Calculated properties

We ran transition-state theory on r2SCAN+rVV10 on the reaction CH3O3S* + H2O → MeSO3H + OH* at a full inhibitor layer of methanesulfonic acid (bound by MeSO3H + OH* → CH3SO3* + H2O; 3.4 per nm²) on a-SiO2 slab with 4.1 surface OH per nm² (1.45 nm² slab cell, gas phase at 10 Pa) (remark: this method missed its lab check on layers' densities and losses; one patch of a glass that a learned potential made; the loss may only thin the layer; the slab has a lower form) and found that its log10 of the net rate per site in s⁻¹, ignoring competing reactions (150 °C) is -3.7, its log10 of the net rate per site in s⁻¹, ignoring competing reactions (250 °C) is -3.1, its log10 of the net rate per site in s⁻¹, ignoring competing reactions (350 °C) is -2.6 and its log10 of the net rate per site in s⁻¹, ignoring competing reactions (450 °C) is -2.2.